Simulation summary

When Gd5Y3O12 (space group I212121) (at 300 K) is calculated with DFT-r2SCAN, the median free path (heat carriers) is 140 nm, the median speed (heat carriers) is 2.9 km/s and the median lifetime (heat carriers) is 42 ps.

We ran DFT-r2SCAN on omega-Hf and found that its phonon energy below which half of the resistivity at 77 K lies is 11 meV.

When SrRuO4 (space group I41/a) (at 300 K) is calculated with DFT-r2SCAN, the frequency below which heat is carried (50%) is 54 cm-1 and the frequency below which heat is carried (90%) is 212 cm-1.

When Li₂SO₄·H₂O (space group P2₁) is calculated with DFT-r2SCAN, the largest longitudinal e is 0.81 C/m², the largest shear d is 13.8 pC/N, the largest longitudinal g is 198 mV m/N, the largest shear thickness coupling k2 is 6.5 % and the largest clamped film e31f is 0.47 C/m².

We ran r²SCAN+rVV10 and HSE06 on C₄H₆CuO₅ (space group Pmn2₁) (remark: signs depend on the cell's orientation) and found that its piezoelectric stress coefficient (e15) is 0.16 C/m², its piezoelectric stress coefficient (e24) is 0.04 C/m², its piezoelectric stress coefficient (e31) is 0.23 C/m², its piezoelectric stress coefficient (e32) is 0.00 C/m² and its piezoelectric stress coefficient (e33) is 0.12 C/m².

When ScHBrCl (space group P63mc) (at 300 K) is calculated with r²SCAN+rVV10, the frequency below which heat is carried (50%) is 73 cm-1 and the frequency below which heat is carried (90%) is 143 cm-1.

When Li₂Mn₂NiO₆ (space group Cmce) is calculated with r²SCAN+U (remark: has imaginary modes), the most imaginary phonon frequency is -147 cm-1, the highest phonon frequency is 690 cm-1 and the highest longitudinal phonon frequency at gamma is 684 cm-1.

We ran r²SCAN with spin–orbit coupling on FeNiSb₂Ti₂ (space group R3m) (remark: The undoped crystal's own electrons and holes change the coefficient by 10 μV/K or more up to 10¹⁹ per cm³ at 900 K, and the second set's often at heavier doping and lower temperature too. Those values hang on the gap, and on giving electrons and holes the same relaxation time. HSE06 gives these bands a gap of 1.50 eV) and found that its undoped conductivity over relaxation time (600 K) is 0.00056 ×10¹⁸ per Ω m s and its undoped conductivity over relaxation time (900 K) is 0.031 ×10¹⁸ per Ω m s.

We ran r²SCAN+rVV10 on OSn (space group Cmce) and found that its largest Pockels coefficient is 0.00 pm/V, its largest n3r is 0.00 pm/V and its largest n3r over the permittivity along the field is 0.00 pm/V.

When F₆NiPd (space group R-3) (T = 600 K) is calculated with r²SCAN+U, the median free path (heat carriers) is 16 nm, the median speed (heat carriers) is 3.2 km/s and the median lifetime (heat carriers) is 5.0 ps.

When Ba₂O₆SrTe (space group Fm-3m) is calculated with DFT-HSE06, the electronic permittivity is 3.50, the refractive index is 1.87, the birefringence is 0.000, the reflectance below the gap is 0.092 and the electronic polarisability is 17.3 Å³ per formula unit.

We ran DFT-r2SCAN on N₃Sr₂Ta (space group C2/c) and found that its mean on site force constant (Sr) is 100 N/m, its mean on site force constant (Ta) is 665 N/m and its mean on site force constant (N) is 219 N/m.